DFT results

Calculations on a substitutional germanium impurity at the aluminum site (Ge(Al)) in rhombohedral ordered Sc0.75Al0.25N (space group R-3m, #166) (1 out of 4) with PBE (remark: doubtful: it includes the strain energy of another functional's geometry) yield a substitutional energy of 3.3 eV.
With LDA, we obtain for the (11-20) surface of wurtzite ZnS (space group P63mc) (7.6 Å film) an IP of 6.4 eV. As measured, ZnS (phase not stated) has an ionisation energy of 7.5 eV (photothreshold).
With LDA, we obtain for a film with its surfaces parallel to the (111) planes of cobalt (Co) (around 10 angstroms thick, outermost cobalt swapped out for platinum) an electronic density of states at the Fermi level N(EF) of 0.962 states/eV per atom, a spin polarisation near the Fermi level of -63.68 % and a largest single-site spin moment (m_max) of 1.726 μB.
With PET-MAD-S 1.6 (machine-learned potential), we obtain for cubic ordered CdSe0.25S0.75 (space group P-43m, #215) a bulk modulus K of 58 GPa.
With PBEsol, we obtain for a (10-10) film of CdTe (about 12 Å thick, with S for the outermost Te) an average nearest-neighbour interatomic distance of 2.639 Å, a thickness d from the bottommost to the topmost atom of 8.622 Å and a nearest-neighbour separation between a substitutional atom and the host film of 2.424 Å.
With LDA, we obtain for Hf substituting for Nb in Nb2W2Mo (space group I4/mmm) (10% Hf) a DOS within ~0.4 eV of EF of 0.548 states/eV per atom.
Calculations on a sheet of MoS2 with HSE06 yield an IP of 6.3 eV.
With PBE, we obtain for an ultrathin sheet of ordered ScSbSe0.5S1.5Te a heat of formation of -0.9 eV atom⁻¹.
With LDA, we obtain for a (111) film of In (about 10 Å thick, with Sr for the outermost In) a theoretical band gap of 0.0 eV.
Calculations on a neutral molybdenum vacancy (V(Mo)) (site 2 of 2) in trigonal C2MoSi (space group P3m1, #156) (relative to the pure elements, supercell of 32 atoms) with PBE (remark: doubtful: it includes the strain energy of another functional's geometry) yield an E_form of 3.3 eV.
With optB88-vdW, we obtain for the (100) face of tetragonal Ge3LaRh (space group I4mm, #107) (6.7 Å thick film) a DOS within ~0.2 eV of EF of 0.367 states/eV per atom.
With r2SCAN, we obtain for the (11-20) surface of Be2Cd2HgTe5 (space group R3m) (4.3 Å film) (remark: doubtful: it includes the strain energy of another functional's geometry) a surface energy γ of 0.1 J/m2.
Calculations on Ir2SbAsS2 (space group P21) with PET-MAD-S 1.6 (machine-learned potential) yield an atomic volume of 18 Å^3/atom.
With PET-OMat-S (machine-learned potential), we obtain for Zn7CdS2Se2Te4 (space group Pm) a vt (polycrystal) of 2.094 km s⁻¹ and a Debye temperature from elastic constants of 233.7 K.
Calculations on an ultrathin sheet of orthorhombic Cu2S2Se2Te (space group Fmm2, #42) (2 layers thick) with LDA (remark: doubtful) yield a WF of 5.5 eV.
Calculations on the (001) face of monoclinic LiScTe4 (space group P21/c, #14) (3.5 Å thick film) with PBE yield an electron affinity χ of 4.6 eV.